Simulation summary

NaMg3Al6Si6O18(BO3)3(OH)4 (R3m) / r2SCAN / rms displacement at 298 K (H, c): 0.097 Å / rms displacement at 298 K (H, perpendicular to c): 0.203 Å / rms displacement at 298 K (Si, c): 0.060 Å / rms displacement at 298 K (Si, perpendicular to c): 0.056 Å / rms displacement at 298 K (B, c): 0.074 Å / rms displacement at 298 K (B, perpendicular to c): 0.060 Å